Calculated properties

Compound & System & Theory & Remark & Initial-state contribution to the Ga 1s binding energy shift from the average over Ga atoms in the defect-free film [eV] & Initial-state contribution to the Ga 1s binding energy shift, referenced to the same atom with no defect present [eV] \\
\hline
Ga$_{2}$O$_{3}$ in the amorphous state & Ga atom (with a share of the trapped electrons; neighbours O at 1.90, 1.93, 2.05 and 2.19 Å; nearest metal Ga at 2.36 Å; 1.92 Å from the defect) at an O vacancy holding one H (charge -1; as H on metal; the missing O was bonded to 3 Ga; nearest metals Ga at 1.7 Å, Ga at 1.9 Å, Ga at 2.2 Å, Ga at 2.7 Å and Ga at 3.2 Å) & r2SCAN meta-GGA & not checked against measurements; a learned potential made the glass; metals trap two of the electrons, and in HSE06 such forms are almost never as stable as charge +1; without the cell's charged background, about 0.2 eV higher per unit of positive charge; with the core hole its sign may differ & -0.20 & -0.28 \\
InGaZnO$_{4}$ in the amorphous state & Ga atom (bonded to 4 O; 2.69 Å from the defect) at interstitial H (charge +1; as a hydroxyl; nearest metals In at 2.6 Å, Ga at 2.7 Å, Zn at 2.7 Å, Zn at 2.8 Å and Ga at 3.0 Å) & r2SCAN meta-GGA & not checked against measurements; a learned potential made the glass; without the cell's charged background, about 0.2 eV higher per unit of positive charge; with the core hole its sign may differ & 0.37 & 0.22 \\
amorphous In-Ga-Zn-O (In:Ga:Zn = 2:1:1) & Ga atom (bonded to 4 O; 3.85 Å from the defect) at an O vacancy holding one H (charge -1; as H on metal; the missing O was bonded to 1 In, 1 Ga and 1 Zn; nearest metals In at 2.2 Å, In at 2.6 Å, Ga at 3.3 Å, Zn at 3.6 Å and Ga at 3.8 Å) & r2SCAN meta-GGA & not checked against measurements; a learned potential made the glass; it may ionize in a larger cell; metals trap two of the electrons, and in HSE06 such forms are almost never as stable as charge +1; includes a lasting rearrangement of the glass; without the cell's charged background, about 0.2 eV higher per unit of positive charge; with the core hole its sign may differ & 0.04 & 0.03 \\
amorphous In-Ga-Zn oxide (In:Ga:Zn = 1:3:6) & Ga atom (bonded to 4 O; 2.98 Å from the defect) at interstitial H (charge -1; as a hydroxyl; nearest metals Zn at 2.5 Å, Zn at 2.6 Å, In at 2.7 Å, Ga at 3.0 Å and Zn at 3.0 Å) & r2SCAN meta-GGA & not checked against measurements; a learned potential made the glass; it may ionize in a larger cell; metals trap two of the electrons, and in HSE06 such forms are almost never as stable as charge +1; includes a lasting rearrangement of the glass; without the cell's charged background, about 0.2 eV higher per unit of positive charge; with the core hole its sign may differ & -0.14 & -0.05 \\
amorphous In-Ga-Zn-O (In:Ga:Zn = 1:2:1) & Ga atom (bonded to 5 O; 2.45 Å from the defect) at interstitial H (charge -1; as a hydroxyl; nearest metals Zn at 2.3 Å, Ga at 2.4 Å, Zn at 2.9 Å, In at 2.9 Å and Ga at 3.0 Å) & r2SCAN meta-GGA & not checked against measurements; a learned potential made the glass; metals trap two of the electrons, and in HSE06 such forms are almost never as stable as charge +1; includes a lasting rearrangement of the glass; without the cell's charged background, about 0.2 eV higher per unit of positive charge; with the core hole its sign may differ & -0.28 & 0.02 \\
amorphous InGaO_x (In/Ga = 1/1) & Ga atom (with a share of the trapped electrons; neighbours O at 1.88, 1.88 and 1.88 Å; nearest metal In at 2.97 Å; 1.67 Å from the defect) at an O vacancy (charge 0; the missing O was bonded to 2 In and 1 Ga; nearest metals Ga at 1.7 Å, In at 1.9 Å, In at 2.0 Å, Ga at 3.7 Å and In at 3.7 Å) & r2SCAN meta-GGA & not checked against measurements; a learned potential made the glass; the structure isn't a minimum in HSE06; with the core hole its sign may differ & 0.34 & 0.47 \\
amorphous In-Ga oxide (In:Ga = 3:1) & Ga atom (with a share of the trapped electrons; neighbours O at 1.82, 1.88 and 2.00 Å; H at 1.55 Å; nearest metal Ga at 2.76 Å; 1.55 Å from the defect) at an O vacancy holding one H (charge -1; as H on metal; the missing O was bonded to 1 In and 2 Ga; nearest metals Ga at 1.7 Å, Ga at 1.9 Å, In at 2.0 Å, In at 3.2 Å and Ga at 3.2 Å) & r2SCAN meta-GGA & not checked against measurements; a learned potential made the glass; it may ionize in a larger cell; metals trap two of the electrons, and in HSE06 such forms are almost never as stable as charge +1; without the cell's charged background, about 0.2 eV higher per unit of positive charge; with the core hole its sign may differ & 0.11 & -0.21 \\
amorphous In-Ga-Zn-O (In:Ga:Zn = 1:3:2) & Ga atom (bonded to 5 O; 3.74 Å from the defect) at an O vacancy (charge +2; the missing O was bonded to 3 Ga; nearest metals Ga at 1.9 Å, Ga at 1.9 Å, Ga at 2.4 Å, Zn at 2.7 Å and Zn at 3.1 Å) & r2SCAN meta-GGA & not checked against measurements; a learned potential made the glass; without the cell's charged background, about 0.2 eV higher per unit of positive charge; with the core hole its sign may differ & 0.60 & 0.21 \\
amorphous In-Ga-Zn-O (In:Ga:Zn = 3:1:1) & Ga atom (bonded to 4 O; to 5 O without the defect; 2.30 Å from the defect) at an O vacancy (charge +2; the missing O was bonded to 1 In and 2 Ga; nearest metals Ga at 2.0 Å, In at 2.1 Å, Ga at 2.3 Å, Zn at 2.7 Å and In at 3.4 Å) & r2SCAN meta-GGA & not checked against measurements; a learned potential made the glass; without the cell's charged background, about 0.2 eV higher per unit of positive charge; with the core hole its sign may differ & -0.01 & 0.18 \\
amorphous GaZnO_x (Ga/Zn = 5/1) & Ga atom (bonded to 5 O; to 4 O without the defect; 3.53 Å from the defect) at an O vacancy holding two H (charge 0; as two H on metals; the missing O was bonded to 3 Ga; nearest metals Ga at 1.6 Å, Ga at 2.0 Å, Ga at 2.1 Å, Ga at 3.5 Å and Ga at 3.5 Å) & r2SCAN meta-GGA & not checked against measurements; a learned potential made the glass; with the core hole its sign may differ & 0.42 & 0.08 \\
amorphous InGaO_x (In/Ga = 1/5) & Ga atom (bonded to 4 O; 2.90 Å from the defect) at interstitial H (charge -1; as a hydroxyl; nearest metals Ga at 2.4 Å, Ga at 2.7 Å, In at 2.7 Å, Ga at 2.9 Å and Ga at 3.6 Å) & r2SCAN meta-GGA & not checked against measurements; a learned potential made the glass; metals trap two of the electrons, and in HSE06 such forms are almost never as stable as charge +1; includes a lasting rearrangement of the glass; without the cell's charged background, about 0.2 eV higher per unit of positive charge; with the core hole its sign may differ & -0.14 & -0.02 \\
amorphous In-Ga-Zn-O (In:Ga:Zn = 1:1:2) & Ga atom (bonded to 4 O; 3.69 Å from the defect) at an O vacancy holding one H (charge -1; as H on metal; the missing O was bonded to 1 In, 1 Ga and 2 Zn; nearest metals Zn at 1.9 Å, Zn at 1.9 Å, In at 2.5 Å, Ga at 2.9 Å and In at 3.4 Å) & r2SCAN meta-GGA & not checked against measurements; a learned potential made the glass; it may ionize in a larger cell; metals trap two of the electrons, and in HSE06 such forms are almost never as stable as charge +1; includes a lasting rearrangement of the glass; without the cell's charged background, about 0.2 eV higher per unit of positive charge; with the core hole its sign may differ & 0.12 & 0.20 \\